First-principles data

Crystal, Symmetry, Case, Method, Remark, Result
"zinc blende ZnO doped with Al on 12.5% of cation sites, charge-compensated by cation vacancies on 6.25% of cation sites", -, "stress-free, one quasi-random Zn39Al6O48 cell", r2SCAN+rVV10, the same calculation in HSE06 missed its lab check, calculated band gap Eg (counting any defect levels) 1.16 eV
"HfO2 (polar orthorhombic, No. 29) doped with Y and W on 12.5% and 6.25% of the cation sites respectively", -, "stress-free, one quasi-random Hf26Y4W2O64 cell, single domain, axis 1 the long one and 3 along the polarization as counted from fluorite", r2SCAN, not checked against measurements, elastic constant C44 86 GPa; elastic constant C55 73 GPa; elastic constant C66 112 GPa
2H-aluminum nitride, -, "Os_Al center, charge +2, spin 1/2, about Cs symmetry, nucleus: N with 3 Al at 1.95 to 1.96 Å and 1 Os at 2.01 Å, 2.01 Å from the atom with the most spin", r2SCAN on HSE06 geometries, in a test radical the isotropic part was over 25% off the all-electron value, isotropic part of the nitrogen-14 hyperfine tensor 2.48 MHz; nitrogen-14 anisotropic hyperfine parameter (A∥ − a)/2 3.65 MHz
non-crystalline In–Ga–Zn oxide with [In]:[Ga]:[Zn] = 1:1:2, -, "Zn atom (bonded to 4 O; 3.06 Å from the defect) at an O vacancy (charge +2; the missing O was bonded to 2 Ga and 1 Zn; nearest metals Zn at 2.6 Å, Ga at 2.9 Å, Ga at 3.0 Å, Zn at 3.1 Å and Zn at 3.2 Å)", LAK on r2SCAN geometries, such values missed their lab check; a learned potential made the glass; includes a lasting rearrangement of the glass, ⁶⁷Zn NMR quadrupolar coupling parameter C_Q -15.0 MHz
amorphous In-Ga-Zn oxide (In:Ga:Zn = 4:1:1), -, "In atom (neighbours O at 2.04, 2.09, 2.11, 2.21 and 2.38 Å; nearest metal Zn at 3.13 Å; 2.57 Å from the defect) at interstitial H (charge +1; as a hydroxyl; nearest metals In at 2.6 Å, In at 2.7 Å, In at 2.7 Å, In at 3.0 Å and In at 3.1 Å)", HSE06 on r2SCAN geometries, "such values missed their lab check, which had only other elements; a learned potential made the glass", QCC C_Q for In-115 365 MHz; electric field gradient asymmetry parameter 0.76
O vacancy plus F close to the interface between HfO2 and the (0001) face of GaN, -, "0.8 Å into the amorphous HfO2 from interface 1, the Ga face, (0001), of GaN against HfO2", r2SCAN, one site in one model; includes a wider rearrangement of the stack; a lower structure may be missing; not checked against measurements, "defect passivation energy with a reservoir of F2 molecules and a mid-gap Fermi level in GaN (negative for an exothermic reaction) -5.63 eV; ΔE_pass for HF → 1/2 H2 passivation (exothermic < 0), EF at midgap of GaN -2.81 eV"
α-cristobalite SiO2(101) with a single-silanol surface concentration of 4.9 × 10¹⁴ cm⁻², -, "reaction Y-O-H* + AlMe3 → Y-O-AlMe2* + CH4 (next cycle's ligand exchange; following O-H* + YCp3 → O-Y(C5H5)2* + CpH and then O-Y(C5H5)2* + H2O → O-Y(C5H5)(OH)* + CpH and then O-Y(C5H5)(OH)* + H2O → O-Y(OH)2* + CpH; the grafted Y is bonded to three O and one OH of the surface), 1.63 nm² cell", HSE06-D3(BJ)//r2SCAN+rVV10, "not checked against measurements; a surface group had already gained or lost an atom, unlike in the equation; the starting fragment isn't quite the equation's", "pre-reaction adsorption energy (negative = energetically favorable) -2.03 eV; energy of reaction ΔEr (reactants and products both separated) -2.44 eV; ΔE (separated reactants → adsorbed products, before desorption) -2.54 eV; desorption energy of the gas-phase product 0.10 eV"
H loss from SiHF3* to give SiF3* and H* on the Si-terminated (210) facet of HfSi (axis convention b < c < a), -, -, harmonic transition-state theory on optB88-vdW//rev-vdW-DF2, the same calculation in rev-vdW-DF2 missed its lab check on barriers, log₁₀ of the forward rate constant kf (s⁻¹) at 200 °C 12.4; log₁₀ of the forward rate constant kf (s⁻¹) at 300 °C 12.6; log₁₀ of the forward rate constant kf (s⁻¹) at 400 °C 12.7; log10 of the backward rate constant in site⁻¹ s⁻¹ at 300 °C and unit coverages 11.3; log10 of the reaction probability per incident gas molecule at 300 °C 0.0
Ge dangling bond backed by two Si and one Ge near the interface of SiO2 on relaxed Si0.25Ge0.75(001), -, "0.9 Å into the Si0.25Ge0.75 from interface 1, total charge 0, reaction: Ge-H + H2O → Ge-OH + H2", HSE06, one path at one site in one model; not checked against measurements, "energy at the top of the reaction barrier, taking the isolated uncharged passivated site plus H2O in vacuum as zero 1.85 eV"
CH3NC(CH3)NCH2* on Al-terminated Ni2Al3(10-11), -, -, optB88-vdW//rev-vdW-DF2, the same calculation in rev-vdW-DF2 missed its lab check, "energy of adsorption (negative = exothermic) -4.17 eV; formation energy referenced to gas-phase CH4, NH3 and H2 1.86 eV"
silicon, Fd-3m, "substitutional Cd on the Si site at the 30° Shockley partial dislocation, Burgers vector 1/6⟨112⟩, line along ⟨110⟩, glide plane (111), core structure: glide set, with its core atoms paired along the line, one defect per 15.4 Å of line", r2SCAN, -, "Cd nearest-neighbour distance at the dislocation core (q = 0) 2.52 Å; Löwdin atomic charge of Cd at the dislocation core (defect charge state 0) 1.26 e; core-centre distance of the minimum-energy site, charge 0 2.0 Å; percentage excess in Voronoi volume, in the pristine core, at its preferred site in charge state 0 8.2 %"
the reaction CH3C(CH2)NH2* → CH2C(CH2)NH2* + H* on Al/Cu-terminated η2-CuAl(001) (axes b < c < a), -, -, optB88-vdW//rev-vdW-DF2, the same calculation in rev-vdW-DF2 missed its lab check, "reaction barrier measured from the adsorbed reactant 1.39 eV; apparent activation barrier, referenced to the gas-phase reactant -0.71 eV"
CH3C(CH2)N* on Al-terminated NiAl(100), -, -, r2SCAN+rVV10//rev-vdW-DF2, the same calculation in rev-vdW-DF2 missed its lab check, "formation energy referenced to gas-phase CH4, NH3 and H2 1.40 eV"
regular Si-O bond near the interface of HfO2/SiO2 on the Si(110) surface, -, "1.0 Å into the amorphous SiO2 from interface 1, the upper (110) face of Si against SiO2, total charge 0, reaction: among the atoms of Si-O + H2, a step that breaks H-H and forms O-H and Si-H", HISS, one path at one site in one model; may include a change elsewhere in the stack; the reactants have a lower arrangement; not checked against measurements, "initial-state energy, EIS, with the lone neutral site and H2 in the gas phase as the energy zero 0.87 eV"
non-crystalline In–Ga–Zn oxide with [In]:[Ga]:[Zn] = 2:1:3, -, "O atom (neighbours Zn at 1.93 Å (which has 4 O), Zn at 1.96 Å (4 O), Zn at 2.00 Å (4 O), In at 2.29 Å (5 O); 2.48 Å from the defect) at an O vacancy (charge +2; the missing O was bonded to 1 In, 1 Ga and 2 Zn; nearest metals Zn at 2.1 Å, Zn at 2.1 Å, In at 2.4 Å, Ga at 2.6 Å and In at 3.0 Å), 1 eV broadening, energy scale calibrated to ZnO's measured peak", LAK with a full core hole on r2SCAN geometries, such values missed their lab check; a learned potential made the glass, onset energy of the oxygen K-edge NEXAFS spectrum at the 0.25 Mb level 531.78 eV; O K-edge absorption centroid position in the 528–548 eV window 538.60 eV; oxygen K-edge absorption peak energy (1st of 2 peaks) 535.2 eV; hν at the 2nd of 2 O K-edge absorption maxima 540.6 eV
restructured amorphous Si3N4 with fluorine and NH, -, "one impact of a neutral 25 eV Cl atom, incident along the normal, on a line that passes 1.77 Å from H 0.7 Å above the top and 1.30 Å from N at the top, slab at 0 K", r2SCAN molecular dynamics, "one trajectory, not a mean; a learned potential made the glass", highest recoil energy among the slab's nitrogen atoms 3.69 eV; highest recoil energy among the slab's fluorine atoms 1.08 eV; highest recoil energy among the slab's hydrogen atoms 0.92 eV
"hydroxylated α-Al2O3(0001), with 15.3 bridging OH per nm²", -, "reaction O-SiH3* + H2O → O-SiH2(OH)* + H2 (co-reactant's ligand exchange; following O-H* + SiH3(NiPr2) → O-SiH3* + HNiPr2; the grafted Si is bonded to one O of the surface), 1.37 nm² cell", r2SCAN+rVV10, -, equilibrium length of the product's newly created Si-O bond 1.65 Å
HCOOH adsorbed on a bare InP(110) slab, -, "coverage 0.68 per nm², intact", HSE06-D3//r2SCAN+rVV10, the same calculation in r2SCAN+rVV10 missed its lab check, "adsorption energy, defined as E(adsorbate/surface) − E(surface) − E(free adsorbate) -0.96 eV"
fragmentation of surface-bound Ta(CH3)3Cl2 into Ta(CH3)2Cl2 and CH3 adsorbates on Si-terminated TaSi2(10-12) after preadsorption of 7.9 × 10¹⁴ Cl atoms/cm², -, 1.53 nm² cell, RPBE//rev-vdW-DF2, "the surface itself rearranges; counts from the reactant's rearranged layer; the top may be too high, as its layer is in a higher form than the reactant's; may include a further rebuilding of the surface; DFT didn't follow the whole path", "apparent activation barrier, referenced to the gas-phase reactant 1.75 eV"
amorphous indium-gallium oxide (1:2 In:Ga), -, "Ga atom (bonded to 5 O; 2.39 Å from the defect) at interstitial H (charge +1; as a hydroxyl; nearest metals Ga at 2.4 Å, In at 2.6 Å, In at 2.7 Å, In at 2.9 Å and Ga at 3.1 Å)", HSE06 on r2SCAN geometries, such values missed their lab check; a learned potential made the glass, gallium-71 quadrupolar coupling C_Q -16.2 MHz
OH-terminated amorphous HfO2 (6.7 OH nm⁻²), -, "Hf atom (in C6H16HfN2; bonded to 2 N, and to 3 O of the surface) of the adsorbed product of the step O-H* + O-Hf(NEtMe)3* → (O)2Hf(NEtMe)2* + HNEtMe (earlier: Hf(NEtMe)4 binds at O-H and loses NEtMe as HNEtMe), coverage 0.84 per nm²", r2SCAN+rVV10, "one small patch, and a learned potential made the glass; the product may have lower forms", "d_Hf-N 2.05 Å; d_min(Hf_ads–O_surf) 1.98 Å; Hf-O bond length to surface (max) 2.21 Å; height along the surface normal, measured from the adsorbate-free slab's topmost heavy atom -0.4 Å"
8-formula-unit perovskite CaTiO3 cell containing 2 Bi in place of Ca and 1 vacant Ca site, -, "lowest arrangement found, stress-free, space group Pm", HSE06 on r2SCAN+rVV10 geometries, not checked against measurements, calculated band gap Eg 3.33 eV
antiferrodistortive strontium titanate, -, "Au_Ti center, charge 0, spin 1/2, about C1 symmetry, nucleus: Sr with 12 O at 2.62 to 2.97 Å, 3.38 Å from the atom with the most spin", HSE06, this charge is never the stable one; some of the distortion may be the host's own; the isotropic part lacks core polarization, ⁸⁷Sr Fermi contact constant a 0.73 MHz; ⁸⁷Sr anisotropic hyperfine coupling b (A∥ = a + 2b) -0.02 MHz
pristine (10-10) surface of wurtzite ZnO, -, "ordered monolayer of the thiol C11H25NS (R-SH → RS* + H*, R = 11-aminoundecyl, H* on a surface anion), 3.98 molecules per nm², 2 per cell", BEEF-vdW on rev-vdW-DF2 geometries, this kind of calculation missed its lab check; such changes were mostly too negative, "surface-dipole contribution to the work function change on coating (vacuum-level step, no band bending) -0.17 eV"
gaseous Sc(OH)(OiPr)2, -, name: hydroxodiisopropoxoscandium, G0W0@ωB97X-D3(BJ)//ωB97X-D3(BJ), not checked against measurements, "EB of occupied level 13 (numbered from the HOMO, degenerate levels grouped) 22.3 eV; EB of occupied level 14 (numbered from the HOMO, degenerate levels grouped) 24.1 eV; EB of occupied level 15 (numbered from the HOMO, degenerate levels grouped) 29.4 eV; EB of occupied level 16 (numbered from the HOMO, degenerate levels grouped) 38.5 eV; EB of occupied level 17 (numbered from the HOMO, degenerate levels grouped) 39.5 eV"
[Ru(NH3)5(H2O)2]⁴⁺ ion in water, -, "capped trigonal prismatic, singlet", ωB97M-V/SMD//B3LYP-D4 with no outer waters, -, E_HOMO -11.672 eV; E_LUMO (possibly a diffuse state) -1.562 eV; continuum solvation energy -3223.0 kJ mol⁻¹; μ about the COM 3.65 D
Mo atom inserted into amorphous Y2O3, -, "charge +4, Fermi level at mid-gap, mean over cells' lowest sites", r2SCAN+rVV10 on r2SCAN geometries, not checked against measurements; a learned potential made the glass; the glass settled further in some cells, insertion energy relative to bulk Mo 0.53 eV; E_sol vs. isolated Mo atom -5.46 eV
CHOH adsorbed on the Ru(10-15) surface with 1.8 preadsorbed EtCp ligands per nm², -, 1.69 nm² cell, rev-vdW-DF2, -, smallest bond length between C of the adsorbate and Ru of the surface 2.04 Å; intramolecular C–H bond length of the adsorbed species 1.11 Å; intramolecular C–O bond length of the adsorbed species 1.39 Å; intramolecular O–H bond length of the adsorbed species 0.99 Å
SiO2 on the polar faces of GaN, -, O atom (bonded to 1 Si at 1.58 Å and 1 Ga at 1.85 Å with an angle of 115°; 2.6 Å from the defect's centre; 1.4 Å into the amorphous SiO2 from the interface at the N face (000-1) of GaN) at an O vacancy (charge 0; 1.7 Å into the amorphous SiO2 from the interface at the N face (000-1) of GaN) in a stack, r2SCAN ΔSCF on HSE06 geometries, atoms' shifts narrowly missed their lab check; one small model of the interface, O 1s chemical shift relative to the same atom in the absence of the defect -0.23 eV
freestanding anatase-phase (I41/amd) TiO2 nanosheet with (100) faces and 8 cation layers, -, "2×1 cell, with 4 NH3 taken up on each face per 72 Å² cell", PBEsol on r2SCAN+rVV10 geometries, not checked against measurements; these methods wrongly put other TiO2 phases below rutile, energy with respect to bulk rutile (P42/mnm) and gas-phase NH3 at 0 K -45.5 meV per cation; bulk energy difference ΔE (parent crystal minus P42/mnm rutile) -63.4 meV per cation
ferroelectric lithium tantalate, R3c, Fe_i center, r2SCAN, the guest may have taken a host atom's site, "d_min(Fe–O), q = +5 1.83 Å; d_min(Fe–O), q = +3 1.95 Å; d_min(Fe–O), q = +2 2.04 Å; d_min(Fe–O), q = +1 2.03 Å"
"ordinary bond between two As atoms in the near-interface region of Al2O3 on (001)-oriented, As-terminated GaAs", -, "1.5 Å into the GaAs from interface 2, the lower As-terminated (001) face of GaAs against Al2O3, at a site bonded to 1 Al + 1 As + 2 Ga", HSE06, one site in one model; a charge may be bound only by the small cell, "net magnetic moment (spin only) in charge state -1 1 Bohr magnetons; shortest distance across the site, As-As (charge state -1) 2.45 Å; Hirshfeld spin population of the most spin-polarized atom, As, charge state -1 0.29 Bohr magnetons"